DFT results

According to r2SCAN+rVV10, CaPb3OSe3 [P4/mmm] has a shear modulus μ of 32 GPa and a modulus of elasticity in tension of 81 GPa.
According to r2SCAN+rVV10, bismuth antimonide [C2/m, no. 12] has a shear modulus μ of 13 GPa and a modulus of elasticity in tension of 33 GPa.
At the r2SCAN level, ScFe3Rh4 [Im-3m] shows a shear modulus μ of 76 GPa and a modulus of elasticity in tension of 202 GPa.
At the r2SCAN+U level, Cu2WReO6 [R-3] shows a shear modulus μ of 82 GPa and a modulus of elasticity in tension of 220 GPa.
At the r2SCAN level, Mg2PdF6 [P-31m] shows a shear modulus μ of 42 GPa and a modulus of elasticity in tension of 110 GPa.
At the r2SCAN level, Y2Mn2Cm2O5Te2F2 [C2, no. 5] shows a shear modulus μ of 34 GPa and a modulus of elasticity in tension of 89 GPa.
At the r2SCAN level, Nb5Fe3 [Cmmm, no. 65] shows a shear modulus μ of 55 GPa and a modulus of elasticity in tension of 148 GPa.
According to r2SCAN, K2Nb5O9 [P4/mmm, no. 123] has a shear modulus μ of 109 GPa and a modulus of elasticity in tension of 277 GPa.
According to r2SCAN+U, LuFeO3 [R3c, no. 161] has a shear modulus μ of 75 GPa and a modulus of elasticity in tension of 196 GPa.
At the LDA level, NaCr5C9Se8 [C2/m] shows a shear modulus μ of 36 GPa and a modulus of elasticity in tension of 88 GPa.
At the r2SCAN level, Co2Zn3 [P4132] shows a shear modulus μ of 61 GPa and a modulus of elasticity in tension of 159 GPa.
At the r2SCAN level, bismuth oxide [P212121, no. 19] shows a shear modulus μ of 27 GPa and a modulus of elasticity in tension of 69 GPa. As measured, Bi2O3 (β (tetragonal)) has a Young's modulus of 90 GPa (490 nm film on fused quartz, (021) oriented, nanoindentation).
At the r2SCAN level, Au3HSe2O8 [C2/m, no. 12] shows a shear modulus μ of 14 GPa and a modulus of elasticity in tension of 35 GPa.
According to r2SCAN, MnCoGa [P-3m1, no. 164] has a shear modulus μ of 65 GPa and a modulus of elasticity in tension of 168 GPa.
According to r2SCAN, vanadium monosulfide [P63/mmc, no. 194] has a shear modulus μ of 66 GPa and a modulus of elasticity in tension of 162 GPa.
At the r2SCAN level, Ag2TaSbO6 [R-3] shows a shear modulus μ of 86 GPa and a modulus of elasticity in tension of 224 GPa.
According to r2SCAN+rVV10, Sc2SeS2 [Fddd, no. 70] has a shear modulus μ of 41 GPa and a modulus of elasticity in tension of 100 GPa.
At the r2SCAN+U level, CrV2O6 [P21, no. 4] shows a shear modulus μ of 82 GPa and a modulus of elasticity in tension of 212 GPa.
According to r2SCAN, KVTe2 [Cmcm, no. 63] has a shear modulus μ of 18 GPa and a modulus of elasticity in tension of 47 GPa.
According to r2SCAN+U, AlMo7O12 [R-3] has a shear modulus μ of 69 GPa and a modulus of elasticity in tension of 184 GPa.
At the r2SCAN level, KCo3Os4O12 [Im-3] shows a shear modulus μ of 81 GPa and a modulus of elasticity in tension of 217 GPa.
According to r2SCAN, LiBeAlO3 [R3m] has a shear modulus μ of 130 GPa and a modulus of elasticity in tension of 311 GPa.
According to r2SCAN, Ce2ReOs3 [P63/mmc, no. 194] has a shear modulus μ of 21 GPa and a modulus of elasticity in tension of 60 GPa.
According to r2SCAN+U, GdTiO3 [Cmcm, no. 63] has a shear modulus μ of 107 GPa and a modulus of elasticity in tension of 272 GPa.